Formula & Functional & Bader charge on the adsorbate (net) [e] & ΔΦ$_{ads}$ at an area of 1.36 nm² per adsorbate [eV] & ω$_{max}$ of the adsorbate (harmonic) [cm^-1] \\
\hline
CHCHCHCHCHC/TiSi$_{2}$(021) adsorption system (C49 phase, Si outermost layer, axes ordered a < c < b) & rev-vdW-DF2 & -3.20 & -0.58 & 3068 \\